DFT results

Q: What does r2SCAN give for Mo substituting for Si at the coincidence interface of tetragonal MoSi2(110) with β-Si3N4(0001) (lowest-energy site, 1 antisite per 0.53 nm², 3:1 surface-cell coincidence, twist 29.9°, Si3N4 strain 3.1% and 2.8%) (remark: an idealized interface, with no sites tried inside the Si3N4)?
A: The d_min(Mo-N) at the antisite atom is 1.87 Å, the nearest-neighbour Mo-Mo distance of the antisite atom is 2.54 Å, the QTAIM charge of the Mo antisite atom is 0.82 e, the Hirshfeld atomic magnetic moment of the Mo antisite atom is 0.00 Bohr magnetons and the Voronoi volume at the Mo antisite site is 14.6 Å3.